According to r²SCAN, tetragonal magnesium titanium silicide MgTi11Si8 (P4/m, #83) (under biaxial strain of -1.6% in the (001) plane) has a calculated energy band gap of 0.00 eV.
According to GW (G0W0 from PBE), monoclinic Si (C2/m, #12) has a calculated energy band gap of 0.75 eV. In the lab, Si (phase not stated) shows a band gap of 1.1 eV (indirect, bulk).
At the AM05 level, cubic rubidium manganese fluoride Rb2MnF6 (Fm-3m, #225) (under biaxial strain of -0.8% in the (111) plane) shows a calculated energy band gap of 2.40 eV.
At the HSE06@PBE level, orthorhombic gallium aluminum phosphide GaAl2P3 (Cmc2_1, #36) (33% unlike-species pairs, Cmc21 ordering) shows a calculated energy band gap of 2.49 eV.